{"compound": "monoclinic ordered SiNI0.5Br0.5", "space_group": "Pc, monoclinic", "method": "r2SCAN+rVV10", "highest zone-centre vibrational wavenumber excluding the longitudinal-optical (LO) shift [cm⁻¹]": 966, "phonon frequency ω of the strongest Raman-active mode with 120 < ω < 400 cm⁻¹ [cm⁻¹]": 146, "Raman scattering efficiency of the strongest peak in the 120–400 cm⁻¹ range [10⁻⁹ per cm and steradian]": 432.2, "differential Raman cross-section per unit volume summed over all non-LO lines between 120 and 400 cm⁻¹ [10⁻⁹ per cm and steradian]": 668.5, "area of the dominant Raman band in the 120–400 cm⁻¹ window normalised to the whole-spectrum area [%]": 34}
{"compound": "tetragonal AlCaLaO4", "space_group": "I4mm, tetragonal", "method": "r²SCAN", "highest zone-centre vibrational wavenumber excluding the longitudinal-optical (LO) shift [cm⁻¹]": 721, "position of the strongest IR band [cm⁻¹]": 178, "IR intensity ratio I_max/ΣI [%]": 28, "band strength A of the most intense infrared absorption [km/mol per formula unit]": 1677, "total IR intensity per unit volume [km/mol per Å³]": 70.93}
{"compound": "monoclinic ClHgO3P", "space_group": "P21, monoclinic", "method": "r2SCAN+rVV10", "highest zone-centre vibrational wavenumber excluding the longitudinal-optical (LO) shift [cm⁻¹]": 1255, "phonon frequency ω of the strongest Raman-active mode with 120 < ω < 400 cm⁻¹ [cm⁻¹]": 329, "Raman scattering efficiency of the strongest peak in the 120–400 cm⁻¹ range [10⁻⁹ per cm and steradian]": 166.9, "differential Raman cross-section per unit volume summed over all non-LO lines between 120 and 400 cm⁻¹ [10⁻⁹ per cm and steradian]": 556.6, "area of the dominant Raman band in the 120–400 cm⁻¹ window normalised to the whole-spectrum area [%]": 21}